Computed values

| Formula | Space group | Case | Method | Remark | Result |
|---|---|---|---|---|---|
| chromium diarsenide | No. 34 | neutral copper interstitial defect (Cuᵢ), cell size N_atoms = 36 | DFT-PBEsol | doubtful: the moment doesn't fit the electron count, so bands are partly filled on this k-mesh | theoretical ε(lowest unoccupied) − ε(highest occupied) 0.000 eV |
| 2H-SnS2 | P-3m1 | Au substituting for Sn, 1 in 9 | DFT-HSE06 | - | theoretical ε(lowest unoccupied) − ε(highest occupied) 0.000 eV |
| ScPoBr | No. 59 | - | optB88-vdW | - | theoretical ε(lowest unoccupied) − ε(highest occupied) 0.152 eV |
| Ba₃Zr₂TiO₉ | No. 164 | gadolinium on the barium site (Gd_Ba) (site 2 of 2), site fraction 1/9 | RS-DDH | - | theoretical ε(lowest unoccupied) − ε(highest occupied) 0.000 eV |
| PbSnSe₂ | No. 166 | bromine on the selenium site (Br_Se) (next to 6 Pb), site fraction 1/16 | r2SCAN+rVV10 | - | theoretical ε(lowest unoccupied) − ε(highest occupied) 0.000 eV |
| InGa₇TeSe₇ | No. 156 | - | rVV10 | - | theoretical ε(lowest unoccupied) − ε(highest occupied) 0.080 eV |
| BaPt | No. 194 | aluminum on the platinum site (Al_Pt), 25% Al-doped | WC | - | theoretical ε(lowest unoccupied) − ε(highest occupied) 0.000 eV |
| PdAg₂F₅ | No. 2 | neutral fluorine-site vacancy (V_F) (site 3 of 3), cell size N_atoms = 32 | LC-ωPBE | - | theoretical ε(lowest unoccupied) − ε(highest occupied) 7.579 eV; total spin moment m_s of the cell 1 Bohr magnetons; maximum local spin moment 0.700 Bohr magnetons |
| Hg₂Zn₃Se₅ | No. 8 | iron on the zinc site (Fe_Zn) (site 1 of 3), site fraction 1/9 | DFT-PBEsol | doubtful: the moment doesn't fit the electron count, so bands are partly filled on this k-mesh | theoretical ε(lowest unoccupied) − ε(highest occupied) 0.000 eV |
| Hg₇Se₃Te₄ | No. 8 | silver on the mercury site (Ag_Hg) (site 6 of 7), site fraction 1/21 | mBEEF | - | theoretical ε(lowest unoccupied) − ε(highest occupied) 0.000 eV |
| CuPbF₆ | No. 2 | gallium on the copper site (Ga_Cu), site fraction 1/4 | DFT-PBEsol | - | theoretical ε(lowest unoccupied) − ε(highest occupied) 0.000 eV |
| Mg₂CuGaS₄ | No. 121 | platinum on the copper site (Pt_Cu), site fraction 1/5 | GW (G₀W₀@r2SCAN) | - | theoretical ε(lowest unoccupied) − ε(highest occupied) 1.508 eV |